Hf3ZrSe7Te (P3m1), neutral vacancy on the hafnium sublattice (site 2 of 3), 36-atom cell, from the pure elements | mBEEF (remark: doubtful: it includes the strain energy of another functional's geometry) | formation energy 7.91 eV
TaPt2(0 0 1) surface (Pnma), 8.5 Å film | r2SCAN meta-GGA | mean distance to the nearest neighbour 2.604 Å | distance between the film's outermost nuclei 7.183 Å | shortest distance between two atoms 2.569 Å
B2 ruthenium monoaluminide (Pm-3m) | PBEsol+DMFT | largest lasting moment of a d shell in the paramagnet 0.136 μB | largest instantaneous moment of a d shell 1.410 μB
PtZn3 (Pm-3m), neutral vacancy on the platinum sublattice, 32-atom cell, Zn-rich | r2SCAN+D3(BJ) | formation energy 0.33 eV
Sb2AsSe2 (C2/m) | r2SCAN+D3(BJ) | density 5.988 g/cm³ | mean distance to the nearest neighbour 2.569 Å | lattice constant a 11.12 Å | lattice constant b 4.031 Å | lattice constant c 12.93 Å | β of the conventional cell 114.2 °
Nb3ZnIn2 (P4/mmm) | r2SCAN meta-GGA | calculated band gap 0.00 eV
BaPdZn2 (R3m) | r2SCAN+SOC | density of states within about 0.4 eV of the Fermi level 0.512 states/eV per atom
ScZnIn2 (Cmcm), neutral vacancy on the indium sublattice, 32-atom cell | r2SCAN meta-GGA | density of states within about 0.4 eV of the Fermi level 0.457 states/eV per atom
Rb2CaMgSb2 (P-4m2) | B3LYP | calculated widest gap near the Fermi level 2.190 eV | calculated gap between filled and empty levels 2.190 eV
Sc2Cu2Sn(1 1 0) surface (Cmmm), 3.9 Å film | HISS (remark: doubtful: it includes the strain energy of another functional's geometry) | surface energy 1.47 J/m2
Ti2Te3(1 0 0) surface (C2/m), 18.0 Å film | LDA (VWN) (remark: doubtful: it includes the strain energy of another functional's geometry) | surface energy 0.32 J/m2
LiPtSn (F-43m) | HSE06 hybrid DFT | density of states within about 0.4 eV of the Fermi level 0.404 states/eV per atom